DFT results

[r2SCAN+rVV10] a free-standing (111) film of 10 cation layers cut from polar orthorhombic (Pca21) Hf0.5Zr0.5O2, polar axis c, Hf and Zr in alternate planes, with 1 × (OH⁻ added on the positive face and H⁺ added on the negative face) per 45 Å² cell (remark: not checked against measurements): cation Bader charge averaged over cation layer 7 (layer 1 at the positive polar face) = 2.67 e, cation Bader charge averaged over cation layer 8 (layer 1 at the positive polar face) = 2.67 e, cation Bader charge averaged over cation layer 9 (layer 1 at the positive polar face) = 2.68 e, cation Bader charge averaged over cation layer 10 (layer 1 at the positive polar face) = 2.65 e
[r2SCAN+rVV10] substrate-free TiO2 film (tetragonal rutile, P42/mnm) with (001) orientation and 10 layers of cations, 2×2 slab, coverage of 8 HF per 84 Å² on each face (remark: not checked against measurements; sensitive to the arrangement of H): mean QTAIM charge of the cations in cation plane 7 from the surface with the higher vacuum level = 2.37 e, mean QTAIM charge of the cations in cation plane 8 from the surface with the higher vacuum level = 2.36 e, mean QTAIM charge of the cations in cation plane 9 from the surface with the higher vacuum level = 2.38 e, mean QTAIM charge of the cations in cation plane 10 from the surface with the higher vacuum level = 2.40 e